Calculated properties

Ga3In3As2Sb4 [Cm] / PET-OMAD-S (machine-learned potential) / Voigt–Reuss–Hill shear modulus 22.75 GPa / E_VRH 58.82 GPa
trigonal ordered Hg0.5Zn0.5S [P3m1] / PET-OMAD-S+D3(BJ) (machine-learned potential) / Voigt–Reuss–Hill shear modulus 21.11 GPa / E_VRH 57.56 GPa / elastic stiffness constant C11 92.64 GPa / elastic stiffness constant C12 54.94 GPa / elastic stiffness constant C13 52.78 GPa / elastic stiffness constant C33 130.2 GPa
zinc-blende Si0.5Ge0.5 / r2SCAN / Voigt–Reuss–Hill shear modulus 62.78 GPa / E_VRH 151.1 GPa / energy relative to the P-6m2 phase -9.89 meV atom⁻¹ / Voigt-Reuss-Hill Poisson ratio ν_VRH 0.203 / Vickers hardness predicted by an empirical model 9.480 GPa
cubic C [Ia-3] / Tersoff (force field) / Voigt–Reuss–Hill shear modulus 356.0 GPa / E_VRH 816.7 GPa / energy relative to the P63/mmc phase 772.0 meV atom⁻¹ / Voigt-Reuss-Hill Poisson ratio ν_VRH 0.147 / Vickers hardness predicted by an empirical model 53.76 GPa / polycrystalline P-wave velocity 15.35 km s⁻¹ [expt.: C (cubic, Fd-3m): longitudinal speed of sound 18.2 km/s; C (diamond, Fd-3m): shear modulus 535 GPa (Voigt-Reuss-Hill average), Young's modulus 1200 GPa (natural diamond), Poisson's ratio 0.07 (CVD); C (phase not stated): Vickers hardness 8000 kgf/mm²]